Calculated properties

| crystal | space group | system | theory | defect formation energy E^f for a mid-gap Fermi level [eV] |
|---|---|---|---|---|
| SrCuInS3 | P21/m | In vacancy, in the growth that favours it most | r²SCAN with HSE06 band edges | 0.86 |